DFT results

Compound	Space group	System	Functional	Remark	Result
CaCu$_{2}$As$_{2}$(100) surface	#129	8.2 Å thick layer	PBEsol	-	electronic DOS in a window of about ±0.2 eV centered on the Fermi energy 0.463 states/eV per atom
Ca$_{2}$Rh$_{3}$Pt	#166	magnesium at the calcium position, site fraction 1/8	optB88-vdW	-	electronic DOS in a window of about ±0.4 eV centered on the Fermi energy 0.829 states/eV per atom
NbIr	Pmma	(001) surface, 9.6 Å film	PBEsol	-	average nearest-neighbor distance ⟨d$_{NN}$⟩ 2.704 Å; slab thickness between the outermost nuclei 8.708 Å; minimum atomic pair distance r$_{min}$ 2.676 Å
Cu$_{8}$P	#139	-	LDA	doubtful: it includes the strain energy of another functional's geometry	formation energy per atom 0.00 eV per atom
InAlS$_{2}$Se	#36	sheet, 1-layer slab	HSE06+D3	-	electron affinity χ 4.25 eV
IrCu$_{3}$	#194	-	HISS	-	calculated energy gap 0.00 eV
Ba$_{3}$In$_{5}$	#194	neutral barium vacancy defect (14-fold site), 32-atom supercell	r2SCAN	-	electronic DOS in a window of about ±0.4 eV centered on the Fermi energy 0.514 states/eV per atom
Ti$_{5}$Al$_{2}$N$_{3}$	#166	neutral aluminum on the nitrogen site (site 1 of 2), 40-atom supercell	LDA	-	electronic DOS in a window of about ±0.4 eV centered on the Fermi energy 0.464 states/eV per atom
Zr$_{5}$NbCN$_{5}$	#123	neutral niobium on the zirconium site (next to 1 C and 5 N), 48-atom supercell	HLE17	-	electronic DOS in a window of about ±0.4 eV centered on the Fermi energy 0.338 states/eV per atom
Gd2Ge2O7	C2/m	(110) surface, 5.5 Å film	PBEsol	-	E$_{vac}$ − E$_{VBM}$ 6.33 eV
Pt$_{3}$S$_{2}$Se$_{4}$	-	sheet	AM05	-	calculated energy gap 1.46 eV
Hf$_{7}$TaC$_{6}$N$_{2}$	#8	neutral tantalum on the hafnium site (site 6 of 7), 48-atom supercell, referenced to the pure elements	GAM	doubtful: it includes the strain energy of another functional's geometry	defect formation enthalpy ΔH$_{f}$ 0.61 eV
BaLa2SnO6	P21/c	(001) surface, 17.4 Å film	PBEsol	-	E$_{vac}$ − E$_{VBM}$ 3.93 eV
Fe4Co4Ni5	I4/m	(100) surface, 13.4 Å film	r2SCAN	-	electronic DOS in a window of about ±0.2 eV centered on the Fermi energy 0.592 states/eV per atom; spin polarization near the Fermi level -49.43 %; maximum site-projected spin moment 3.329 μ_B
Ga$_{8}$P$_{7}$As	#146	neutral arsenic on the gallium site (site 3 of 4), 32-atom supercell	PBEsol	-	calculated energy gap between occupied and unoccupied states 0.180 eV
BaPdSeS	#11	-	r2SCAN	-	conduction-band effective mass 0.57 m0